crystal & space group & system & functional & remark & result \\
\hline
monoclinic LaBaNO & No. 8 & - & DFT (PBEsol) & doubtful: it relaxed to a cell whose proportions differ from the given one's by over 8% & static dielectric constant 80.7 \\
monoclinic VSb$_4$ & No. 15 & - & PBEsol+DMFT & - & largest lasting moment of a d shell in the paramagnet 1.394 μB; largest instantaneous moment of a d shell 2.352 μB; mass enhancement of the quasiparticles 2.646 \\
tetragonal CuSr$_2$ & No. 139 & - & r²SCAN+SOC & - & formation energy 0.06 eV/atom \\
ScPOTeSe2 & P1 & on the lattice of AlPOTeSe2 & DFT (r2SCAN) & - & lowest optical phonon at the zone centre (negative if imaginary) 42.14 cm⁻¹ \\